formula; space group; method; remark; enthalpy of mixing ΔH_mix from the R3m end members MgHg4SSe4 and MgHg4STe4 [meV/atom]
MgHg4STe2Se2; Pm; DFT-HSE06; doubtful: it includes the strain energy of another functional's geometry; 8.900
monoclinic Mg2Hg8S2Te7Se; Pm; N12; doubtful: it includes the strain energy of another functional's geometry; -10.24